When an O atom (bonded to 2 Ga and 1 Zn; 3.00 Å from the defect) at an O vacancy (charge +2; the missing O was bonded to 1 In, 1 Ga and 1 Zn; nearest metals Zn at 2.1 Å, In at 2.5 Å, Ga at 3.0 Å, Ga at 3.1 Å and Ga at 3.5 Å) in melt-quenched amorphous InGaZnO4 (quench rate 270 K/ps) is calculated with HSE06 on r²SCAN geometries (remark: such values missed their lab check; a learned potential made the glass; the sign means little, as η is near 1), the electric quadrupole coupling constant C_Q of the O-17 nucleus is 4.99 MHz.